r2SCAN+rVV10 run on Cu self-adatom at a close-packed step on Cu(100), Ni impurities filling alternate edge positions (remark: the added element's arrangement is assumed) finished: nearest-neighbor Cu distance at the step foot = 2.37 Å, AIM atomic charge at the step's foot = 0.00 e, size of the Hirshfeld local spin moment at the step foot = 0.00 μ_B